1. bare Cu(111) versus α-cristobalite SiO2(101) with 4.9 Si-H per nm², initial uptake of methoxo(methyl)bis(methylcyclopentadienyl)hafnium with no inhibitor, precursor at 10 Pa: transition-state theory on r²SCAN+rVV10 (no better than guessing on published processes) (remark: this method missed its lab check on sticking probabilities; first steps on ideal surfaces, not a film's selectivity; the limits are for a further step that takes 1 s or no time; this approach missed its lab check on selectivity; uptake on Cu(111) may be too high) lower limit of log10 of the uptake rate on Cu(111) over that on H-terminated cristobalite (150 °C) 10.2, lower limit of log10 of the uptake rate on Cu(111) over that on H-terminated cristobalite (250 °C) 8.2, lower limit of log10 of the uptake rate on Cu(111) over that on H-terminated cristobalite (350 °C) 7.0, upper limit of log10 of the uptake rate on Cu(111) over that on H-terminated cristobalite (150 °C) 22.7, upper limit of log10 of the uptake rate on Cu(111) over that on H-terminated cristobalite (250 °C) 19.1, upper limit of log10 of the uptake rate on Cu(111) over that on H-terminated cristobalite (350 °C) 16.2